{"formula": "rhombohedral NbMo7", "sg": "#166", "case": "Ta-for-Nb substitution, 1 in 4", "xc": "optB88-vdW", "remark": "doubtful: it includes the strain energy of another functional's geometry", "substitution energy [eV]": -0.15}
{"formula": "chalcopyrite ZnGeSb2", "case": "Te-for-Sb substitution, 1 in 16", "xc": "r2SCAN", "substitution energy [eV]": 0.27}
{"formula": "Zr2TiGeO8", "sg": "Cmmm", "case": "N substituting for O (next to 1 Ge and 2 Zr), 1 in 32", "xc": "r2SCAN", "substitution energy [eV]": 5.02}
{"formula": "Ba2ScAgO4", "sg": "P4/mmm", "case": "Cd substituting for Sc, 1 in 4", "xc": "HSE06", "remark": "doubtful: it includes the strain energy of another functional's geometry", "substitution energy [eV]": 9.09}
{"formula": "triclinic W4STe7", "sg": "#1", "case": "Ta-for-W substitution (site 1 of 4), 1 in 8", "xc": "optB88-vdW", "substitution energy [eV]": -1.07}
{"formula": "CsMg2Zn2As3", "sg": "Pmmm", "case": "Li substituting for Zn, 1 in 8", "xc": "PBEsol", "substitution energy [eV]": -0.17}
{"formula": "MgLa2Co2", "sg": "P4/mbm", "case": "Rh substituting for Co, 1 in 12", "xc": "r2SCAN", "remark": "doubtful: the cells may be in different spin or electronic states, so their differences needn't come from the stated change", "substitution energy [eV]": -3.79}
{"formula": "tetragonal Ta3Mo5", "sg": "#123", "case": "W-for-Mo substitution (next to 2 Mo and 6 Ta), 1 in 20", "xc": "PET-OMat-S (machine-learned potential)", "substitution energy [eV]": 0.12}